Computed values

Within r²SCAN, V5W5Si6 (space group Cm) is found to have a per-atom electron population of the occupied V(3d) states of 4.0, a centre of gravity of the occupied V 3d states with respect to the Fermi energy of -2.01 eV, a per-atom electron population of the occupied W(5d) states of 5.2, a centre of gravity of the occupied W 5d states with respect to the Fermi energy of -3.28 eV, a per-atom electron population of the occupied Si(3p) states of 2.9 and a centre of gravity of the occupied Si 3p states with respect to the Fermi energy of -4.38 eV.

Within r²SCAN, BaHfAu2Ga2 (space group P-6m2) is found to have a mean Bader charge on barium atoms of 1.32 e, a mean Bader charge on hafnium atoms of 1.70 e, a mean Bader charge on gold atoms of -1.32 e and a mean Bader charge on gallium atoms of -0.19 e.

Mg4IrPdGe2 (space group P-6m2) was studied in r²SCAN, where its nearest-neighbour bond length d(Ir–Ge) equals 2.50 Å, its nearest-neighbour bond length d(Pd–Ge) equals 2.50 Å, its closest Mg–Mg contact distance equals 2.79 Å and its nearest-neighbour bond length d(Mg–Ir) equals 2.84 Å.

Sr2ZrPt4Ga3 (space group P-4m2) was studied in r²SCAN, where its density of states at the Fermi energy equals 0.67 per eV per atom.

Within r²SCAN, ZrCuAl (space group P-62m) is found to have a spectral reflectance R(λ) at 450 nm of 54 %, a spectral reflectance R(λ) at 550 nm of 55 %, a spectral reflectance R(λ) at 633 nm of 55 % and a spectral reflectance R(λ) at 650 nm of 55 %.

Within r²SCAN, La3MgCu3 (space group Cmcm) is found to have a spectral reflectance R(λ) at 450 nm of 53 %, a spectral reflectance R(λ) at 550 nm of 63 %, a spectral reflectance R(λ) at 633 nm of 68 % and a spectral reflectance R(λ) at 650 nm of 68 %.

Within r²SCAN, Zr4IrCu (space group P4/mmm) is found to have a nearest-neighbour bond length d(Zr–Ir) of 2.84 Å and a nearest-neighbour bond length d(Zr–Cu) of 2.88 Å.

U2CoC2H (space group Immm) was studied in r²SCAN, where its imaginary part of the interband dielectric function at 0.5 eV equals 35, its imaginary part of the interband dielectric function at 0.75 eV equals 28, its imaginary part of the interband dielectric function at 1 eV equals 27, its imaginary part of the interband dielectric function at 1.25 eV equals 24, its imaginary part of the interband dielectric function at 1.5 eV equals 21 and its imaginary part of the interband dielectric function at 2 eV equals 15.

Within r2SCAN+rVV10, Rb2Tl2Br5 (space group Ima2) is found to have a calculated energy gap of 0.00 eV.

TiMo2CoP4 (space group P-3m1) was studied in r²SCAN, where its mean Bader basin volume V_Bader of Ti equals 9.8 Å3, its mean Bader basin volume V_Bader of Mo equals 13.7 Å3, its mean Bader basin volume V_Bader of Co equals 9.5 Å3 and its mean Bader basin volume V_Bader of P equals 16.2 Å3.

ordered CaIn0.5Al0.5 (space group Fm-3m) was studied in r²SCAN, where its calculated energy gap equals 0.00 eV.

Ba2YRhO6 (space group Fm-3m) was studied in r²SCAN, where its shear modulus μ equals 77.6 GPa, its tensile modulus equals 198 GPa, its ν equals 0.28, its calculated density equals 6.45 g/cm³, its hydrostatic bulk modulus equals 147 GPa and its A^U equals 0.31.

La2Pt4ZnAs3 (space group P-4m2) was studied in r²SCAN, where its imaginary part of the interband dielectric function at 0.5 eV equals 84, its imaginary part of the interband dielectric function at 0.75 eV equals 29, its imaginary part of the interband dielectric function at 1 eV equals 17, its imaginary part of the interband dielectric function at 1.25 eV equals 16, its imaginary part of the interband dielectric function at 1.5 eV equals 13 and its imaginary part of the interband dielectric function at 2 eV equals 16.

Within r²SCAN, Y2FeRh2Ir2B4 (space group Fmmm) is found to have a K_0 of 207 GPa.

C6H4N2O4 (space group P21/c) was studied in r2SCAN+rVV10, where its mean Bader basin volume V_Bader of C equals 10.4 Å3, its mean Bader basin volume V_Bader of H equals 5.2 Å3, its mean Bader basin volume V_Bader of O equals 15.5 Å3 and its mean Bader basin volume V_Bader of N equals 6.9 Å3.

Pa4NpO10 (space group R-3m) was studied in r²SCAN, where its mean Bader basin volume V_Bader of Pa equals 16.1 Å3, its mean Bader basin volume V_Bader of Np equals 17.3 Å3 and its mean Bader basin volume V_Bader of O equals 12.4 Å3.